rSCAN gives tetragonal RbIF (I4/mmm) a calculated band gap E_g of 1.80 eV.
PBEsol+DMFT predicts that C15 LaNi2 has a maximum dynamically screened moment of a d shell in the paramagnetic state of 0.031 μB, a largest instantaneous d-shell magnetic moment of 1.025 μB and a ratio of the quasiparticle effective mass to the band mass of 1.288.
DFT (LDA) predicts that monoclinic palladium lithium silver oxide (Pd3LiAg2O6) (P2/m) has a DOS within ~0.4 eV of E_F of 0.375 states/eV per atom.
PET-OMAD-S (machine-learned potential) gives B3PAsSb (Cm) (-0.8% uniaxial strain along [100]) an average lattice thermal conductivity at 300 K of 142.6 W/m-K and an orientation-averaged phonon thermal conductivity at 300 K for isotopically pure material of 159.5 W/m-K.